Simulation summary

| Crystal | Space group | Functional | Remark | Calculated E_gap [eV] |
|---|---|---|---|---|
| SiTe₂ | P2₁/c | mTASK | - | 2.11 |
| Ge₃As₂Sb | C2/m | DFT (LDA) | doubtful: the gap is so narrow that the bands may be crossed or inverted | 0.06 |